Calculated properties

Calculations on Ti2Mn2Rh2GaAl [P-4m2, tetragonal] with r2SCAN meta-GGA yield an average Bader volume of Ti of 10.0 Å³, an average Bader volume of Mn of 13.6 Å³, an average Bader volume of Rh of 22.0 Å³, an average Bader volume of Ga of 14.6 Å³ and an average Bader volume of Al of 8.8 Å³.
With r2SCAN+U, we obtain for Rb4Cu3HgF12 [Im-3m] an average Bader volume of Rb of 22.6 Å³, an average Bader volume of Cu of 8.7 Å³, an average Bader volume of Hg of 16.7 Å³ and an average Bader volume of F of 13.5 Å³.
With r2SCAN meta-GGA, we obtain for MgHfTi [P4/nmm, tetragonal] an average Bader volume of Mg of 14.3 Å³, an average Bader volume of Hf of 31.7 Å³ and an average Bader volume of Ti of 16.2 Å³.
With r2SCAN meta-GGA, we obtain for Na2OsO4 [P-62m, hexagonal] an average Bader volume of Na of 8.0 Å³, an average Bader volume of Os of 10.8 Å³ and an average Bader volume of O of 13.8 Å³.
Calculations on Cu8ZnIn3 [R3m, rhombohedral] with r2SCAN meta-GGA yield an average Bader volume of Cu of 13.0 Å³, an average Bader volume of Zn of 13.9 Å³ and an average Bader volume of In of 17.5 Å³.
Calculations on NiSi3P2 [P1, triclinic] with r2SCAN meta-GGA yield an average Bader volume of Ni of 13.4 Å³, an average Bader volume of Si of 12.4 Å³ and an average Bader volume of P of 21.7 Å³.
Calculations on HfIr3 [Pm-3m] with r2SCAN meta-GGA yield an average Bader volume of Hf of 10.8 Å³ and an average Bader volume of Ir of 16.8 Å³.
With r2SCAN meta-GGA, we obtain for Cs2Ti(IO3)6 [R-3, rhombohedral] an average Bader volume of Cs of 33.1 Å³, an average Bader volume of Ti of 6.9 Å³, an average Bader volume of I of 17.2 Å³ and an average Bader volume of O of 16.0 Å³.
Calculations on ScTi3 [P6_3/mmc, hexagonal] with r2SCAN meta-GGA yield an average Bader volume of Sc of 12.9 Å³ and an average Bader volume of Ti of 20.8 Å³.
Calculations on Y2IrPtGa4 [Amm2] with r2SCAN meta-GGA yield an average Bader volume of Y of 15.0 Å³, an average Bader volume of Ir of 24.7 Å³, an average Bader volume of Pt of 24.5 Å³ and an average Bader volume of Ga of 16.8 Å³.
Calculations on K2TlBiI6 [R3, rhombohedral] with r2SCAN+rVV10 yield an average Bader volume of K of 23.4 Å³, an average Bader volume of Tl of 32.6 Å³, an average Bader volume of Bi of 24.6 Å³ and an average Bader volume of I of 55.7 Å³.
With r2SCAN+U, we obtain for NaPu4O12 [P-1, triclinic] an average Bader volume of Na of 8.4 Å³, an average Bader volume of Pu of 15.3 Å³ and an average Bader volume of O of 16.5 Å³.
With r2SCAN meta-GGA, we obtain for PtAuIn [Pmc21] an average Bader volume of Pt of 19.5 Å³, an average Bader volume of Au of 24.7 Å³ and an average Bader volume of In of 18.6 Å³.
With r2SCAN meta-GGA, we obtain for CuAu14Ga [Amm2] an average Bader volume of Cu of 11.8 Å³, an average Bader volume of Au of 17.8 Å³ and an average Bader volume of Ga of 12.7 Å³.
With r2SCAN+U, we obtain for Cs2RbCu2F7 [I4/mmm, tetragonal] an average Bader volume of Cs of 33.0 Å³, an average Bader volume of Rb of 21.7 Å³, an average Bader volume of Cu of 8.9 Å³ and an average Bader volume of F of 13.6 Å³.
Calculations on Sc2Au2GeSi [Pm, monoclinic] with r2SCAN meta-GGA yield an average Bader volume of Sc of 11.1 Å³, an average Bader volume of Au of 26.7 Å³, an average Bader volume of Ge of 22.7 Å³ and an average Bader volume of Si of 20.6 Å³.
Calculations on Mg6Rh2Ag [P-3m1, trigonal] with r2SCAN meta-GGA yield an average Bader volume of Mg of 6.6 Å³, an average Bader volume of Rh of 43.6 Å³ and an average Bader volume of Ag of 27.6 Å³.
Calculations on Ta3Nb4Sn [P4/mmm, tetragonal] with r2SCAN meta-GGA yield an average Bader volume of Ta of 18.8 Å³, an average Bader volume of Nb of 17.2 Å³ and an average Bader volume of Sn of 22.3 Å³.
Calculations on EuGa3(BO3)4 [C2, monoclinic] with r2SCAN meta-GGA yield an average Bader volume of Eu of 14.9 Å³, an average Bader volume of Ga of 6.9 Å³, an average Bader volume of B of 1.4 Å³ and an average Bader volume of O of 12.7 Å³.
Calculations on LiAcMgSe3 [P2_1/m, monoclinic] with r2SCAN meta-GGA yield an average Bader volume of Li of 3.4 Å³, an average Bader volume of Mg of 6.4 Å³, an average Bader volume of Ac of 25.7 Å³ and an average Bader volume of Se of 37.2 Å³.
With r2SCAN+U+rVV10, we obtain for KCuPuBr6 [C2/c, monoclinic] an average Bader volume of K of 21.9 Å³, an average Bader volume of Cu of 13.0 Å³, an average Bader volume of Pu of 19.8 Å³ and an average Bader volume of Br of 39.3 Å³.
Calculations on Th(SO4)2·9H2O [P2_1/m, monoclinic] with r2SCAN+rVV10 yield an average Bader volume of Th of 16.5 Å³, an average Bader volume of H of 1.6 Å³, an average Bader volume of S of 3.5 Å³ and an average Bader volume of O of 16.4 Å³.
With r2SCAN meta-GGA, we obtain for Hf4Ir2In5 [P2/m, monoclinic] an average Bader volume of Hf of 15.3 Å³, an average Bader volume of Ir of 22.9 Å³ and an average Bader volume of In of 24.7 Å³.
With r2SCAN+rVV10, we obtain for C22H18 [P-1] an average Bader volume of C of 9.6 Å³ and an average Bader volume of H of 6.4 Å³.
Calculations on ScMnB4 [Pbam, orthorhombic] with r2SCAN meta-GGA yield an average Bader volume of Sc of 9.2 Å³, an average Bader volume of Mn of 9.1 Å³ and an average Bader volume of B of 8.6 Å³.
With r2SCAN+U, we obtain for Ra2YPuO6 [Fm-3m, cubic] an average Bader volume of Ra of 27.0 Å³, an average Bader volume of Y of 12.0 Å³, an average Bader volume of Pu of 14.2 Å³ and an average Bader volume of O of 14.8 Å³.
With r2SCAN meta-GGA, we obtain for Sc3Pd2Zn9 [Immm, orthorhombic] an average Bader volume of Sc of 12.1 Å³, an average Bader volume of Pd of 20.2 Å³ and an average Bader volume of Zn of 16.5 Å³.
With r2SCAN+rVV10, we obtain for cubic perovskite RbGeI3 an average Bader volume of Rb of 33.4 Å³, an average Bader volume of Ge of 18.3 Å³ and an average Bader volume of I of 49.4 Å³.
With r2SCAN+rVV10, we obtain for SrYTe2 [R-3m, rhombohedral] an average Bader volume of Sr of 20.1 Å³, an average Bader volume of Y of 17.6 Å³ and an average Bader volume of Te of 45.7 Å³.
With r2SCAN meta-GGA, we obtain for Pd2Pt3Sn2 [C2/m, monoclinic] an average Bader volume of Pd of 16.3 Å³, an average Bader volume of Pt of 19.7 Å³ and an average Bader volume of Sn of 15.7 Å³.
With r2SCAN+rVV10, we obtain for RbAg3GeS4 [P2_1/m, monoclinic] an average Bader volume of Rb of 30.2 Å³, an average Bader volume of Ag of 21.2 Å³, an average Bader volume of Ge of 12.5 Å³ and an average Bader volume of S of 28.6 Å³.
Calculations on Pr2Ni12P7 [P-6] with r2SCAN meta-GGA yield an average Bader volume of Pr of 17.3 Å³, an average Bader volume of Ni of 10.7 Å³ and an average Bader volume of P of 14.7 Å³.